First-principles data

Ge3Sn (P3m1), Mn substituting for Ge (next to 1 Ge and 3 Sn), 1 in 27
functional: r²SCAN
density of states within about 0.4 eV of the Fermi level: 0.115 states/eV per atom
spin polarisation near the Fermi level: 12.71 %
net spin moment of the cell: 3.509 μB
largest spin moment on one atom: 3.555 μB

tetragonal Ag-Au compound AgAu (P4/mmm)
functional: r²SCAN
density of states within about 0.4 eV of the Fermi level: 0.257 states/eV per atom
shear modulus (Hill average): 29.14 GPa
Young's modulus (Hill average): 81.30 GPa
highest zone-centre vibration of the computed cell: 158.2 cm⁻¹
energy of mixing from Ag and Au in the Fm-3m structure: -78.56 meV/atom
Poisson's ratio (Hill average): 0.395

hexagonal ZrN (zirconium(III) nitride) (P63/mmc), B dopant on a N site (B(N)), +0.8% biaxial strain in the (0001) plane, 1/18 doping
functional: PBEsol
density of states within about 0.4 eV of the Fermi level: 0.283 states/eV per atom

Sn4S5Te2Se (Cm)
functional: PBE
density of states within about 0.4 eV of the Fermi level: 0.188 states/eV per atom
shear modulus (Hill average): 16.81 GPa
Young's modulus (Hill average): 42.81 GPa
highest zone-centre vibration of the computed cell: 290.0 cm⁻¹
energy of mixing from Sn4S5Se3 and Sn4S5Te3 in the R3m structure: 0.854 meV/atom
Poisson's ratio (Hill average): 0.273